Calculated properties

| formula | symmetry | theory | remark | energy relative to the P4/mmm phase [meV atom⁻¹] |
|---|---|---|---|---|
| rhombohedral ordered Cd₀.₅Zn₀.₅O | R3̄m | RPBE | - | -65.47 |
| cubic Ni1 Pt1 | Pm3̄m | r2SCAN meta-GGA | doubtful: it includes the strain energy of another functional's geometry | 127.0 |